Calculated properties

Within r2SCAN, SrYGa₃ in #63 is found to have a formation energy from the elements of -0.64 eV atom⁻¹.
cheremnykhite (Pb₃Zn₃V₂TeO₁₄) was studied in r2SCAN, where its energy above hull (E_hull) equals 0.0 meV atom⁻¹, its cohesive energy of the solid equals 4.62 eV atom⁻¹, its mass density equals 6.30 g/cm3 and its E_form (SOC) equals -1.785 eV atom⁻¹. Measurements on it find a density of 6.343 g/cm³ (trigonal, X-ray density, X-ray diffraction).
Within HSE06, Ag₂Mo₃Te₃O₁₆ in #5 is found to have a computed band gap Eg of 3.30 eV. Measurements on it find a band gap of 2.85 eV.
orthorhombic dichromium boride was studied in r2SCAN, where its 3d orbital population per Cr atom (occupied states) equals 5.1, its chromium 3d band centre (filled states only, Fermi level at zero) equals -2.46 eV, its 2p orbital population per B atom (occupied states) equals 2.6 and its boron 2p band centre (filled states only, Fermi level at zero) equals -4.40 eV.
Within r²SCAN+rVV10, MnGaSe₃ in #36 (remark: metallic, and in good metals electrons carry most of the heat) is found to have a ratio of bulk to shear moduli (K/G) of 2.00, a vl of 3.44 km/s, a transverse speed of sound of 1.88 km/s, a mean sound speed of 2.10 km/s, a ΘD of 220 K and a minimum lattice thermal conductivity κ_min of 0.50 W/(m·K).
Mg2Rh3Sb2 in R3m was studied in r2SCAN, where its L* equals 73, its color coordinate a* equals 5, its CIE 1976 b* coordinate equals 11 and its CIELAB chroma C* equals 12.
La₂CoSi₃ in #69 was studied in r2SCAN, where its net magnetic moment μ equals 0.00 μ_B/atom.
Within r²SCAN+rVV10, RbLi₂TeCl in #107 is found to have a mean atomic volume of 27.1 Å³/atom.
Within r²SCAN+rVV10, Eu₃Bi₄S₉ in #62 is found to have a mean atomic volume of 25.1 Å³/atom.
Within r2SCAN, Fe₂NiPdN in #123 is found to have a (ρλ)_max (worst transport axis) of 16.5 ×10⁻¹⁶ Ω m² and a spin polarization of the current of -24 %.
Within r2SCAN, Y₂Cu₃Au in #44 is found to have a position of the reflectivity dip of 390 nm and a R_min at the reflectivity dip of 39 %.
Within HSE06, Cu₆Zn₃Sn₃Se₄S₈ in #8 is found to have a computed band gap Eg of 0.93 eV.
Within r2SCAN, Y₂Pd₃Si₂ in #12 is found to have an yttrium 4d density of states at the Fermi energy per eV per yttrium atom of 0.69, a palladium 4d density of states at the Fermi energy per eV per palladium atom of 0.20 and a silicon 3p density of states at the Fermi energy per eV per silicon atom of 0.46.
CaMnSi in #129 was studied in r²SCAN+rVV10, where its minimum Mn–Si interatomic distance equals 2.56 Å and its minimum Ca–Si interatomic distance equals 3.08 Å.
Ag₁₄AuTe in #38 was studied in r2SCAN, where its DOS at EF with SOC equals 0.28 per eV per atom.
Y₃Cu₄Si₄ in #71 was studied in r2SCAN, where its 450 nm reflectance equals 47 %, its 550 nm reflectance equals 46 %, its 633 nm reflectance equals 49 % and its 650 nm reflectance equals 50 %.
Within r2SCAN, Cu2CdSiSe4 in I-42m is found to have an electric field gradient (EFG) Vzz at copper nuclei of -0.57 ×10²¹ V/m², a ηQ(Cu) of 0.00, an absolute value of the nuclear quadrupole coupling constant of copper of 3.01 MHz, a highest nuclear quadrupole resonance frequency of copper of 1.51 MHz, an electric field gradient (EFG) Vzz at cadmium nuclei of 6.36 ×10²¹ V/m² and a ηQ(Cd) of 0.00.
Within r2SCAN, MoMn₄Ga in #216 is found to have an absolute value of the nuclear quadrupole coupling constant of manganese of 29.5 MHz, a highest nuclear quadrupole resonance frequency of manganese of 8.31 MHz, an electric field gradient (EFG) Vzz at gallium nuclei of -0.98 ×10²¹ V/m², a ηQ(Ga) of 0.00, an absolute value of the nuclear quadrupole coupling constant of gallium of 4.07 MHz and a highest nuclear quadrupole resonance frequency of gallium of 2.03 MHz.
Within r²SCAN shifted to the HSE06 gap, Y₂RuO₆ in #14 is found to have a n (λ = 589 nm, E at 20° to a) of 2.74, a refractive index nb at 589 nm of 3.07 and an index of refraction at 589 nm for light polarized 52° from the c-axis of 3.08.
V₄Ga₃ in #139 was studied in r2SCAN, where its mean Bader basin volume V_Bader of V equals 12.8 Å3 and its mean Bader basin volume V_Bader of Ga equals 16.7 Å3.
Within r²SCAN+rVV10, Cs₂CrSe₂S in #15 is found to have an electron DOS mass mde of 4.3 m0, an effective density of states for electrons at room temperature of 2.3e+20 per cm³, a spacing of the two lowest conduction bands in the spin channel of the CBM of 0.00 eV, an absolute energy difference between the majority- and minority-spin conduction band edges of 1.18 eV, a hole effective mass of 2.6 m0 and a mh* (DOS) of 3.9 m0.
Within r2SCAN, RuRhPd₂ in #160 (remark: metallic, and in good metals electrons carry most of the heat) is found to have a ratio of bulk to shear moduli (K/G) of 2.78, a vl of 5.33 km/s, a transverse speed of sound of 2.63 km/s, a mean sound speed of 2.95 km/s, a ΘD of 362 K and a minimum lattice thermal conductivity κ_min of 1.0 W/(m·K).
Within r²SCAN+U, V4O3F9 in P1 is found to have a μ0M of 0.17 T.
C₅H₃Ag₂N₃O₅ in #14 was studied in r²SCAN+rVV10, where its mean Bader basin volume V_Bader of Ag equals 18.9 Å3, its mean Bader basin volume V_Bader of C equals 7.7 Å3, its mean Bader basin volume V_Bader of O equals 13.6 Å3, its mean Bader basin volume V_Bader of N equals 10.6 Å3 and its mean Bader basin volume V_Bader of H equals 5.0 Å3.
Within r2SCAN, Zr₂Fe₅GaB₂ in #127 is found to have a minimum Fe–B interatomic distance of 2.15 Å, a minimum Zr–B interatomic distance of 2.52 Å and a minimum Fe–Ga interatomic distance of 2.59 Å.
Within HSE06, NdYbS₃ in #63 (remark: 4f moments left out) is found to have a maximum magnitude of the atomic-sphere moment μ(Yb) of 0.97 Bohr magnetons.
Cs₂B₄O₅(OH)₄·H₂O in #2 was studied in r2SCAN, where its mean atomic volume equals 11.8 Å³/atom.
La2Ni3Si6 in Cmmm was studied in r2SCAN, where its real relative permittivity (n² − k²) at 633 nm equals 4.5 and its ε″(633 nm) equals 17.
Within r2SCAN, PdCuGa₄ in #140 is found to have a formation energy from the elements of -0.21 eV atom⁻¹.
TlIn₂UI₆ in #146 was studied in r²SCAN+U, where its in-plane (ab) hole effective mass equals 4.8 m0.
TlPu₃Br₈ in #166 was studied in r²SCAN+U, where its 4p orbital population per Br atom (occupied states) equals 5.3 and its bromine 4p band centre (filled states only, Fermi level at zero) equals -4.62 eV.
Within r²SCAN + spin-orbit coupling, SrSn(AsO₄)₂ in #147 is found to have a r2SCAN+SOC band gap of 3.46 eV.